[B3LYP] Ca26ThC27Se9 (space group P3m1, trigonal): theoretical band gap = 0.00 eV
[r²SCAN] Mn3Fe3BP2 (space group P-62m): theoretical band gap = 0.00 eV